Simulation summary

| Crystal | System | Method | Formed H-As bond length in the final state (FS) [Å] | Formed S-In bond length in the final state (FS) [Å] |
|---|---|---|---|---|
| InAs(110) clean surface | reaction H2S → SH* + H* (dissociative adsorption), lateral cell area of 1.57 nm² | r2SCAN+rVV10 | 1.52 | 2.61 |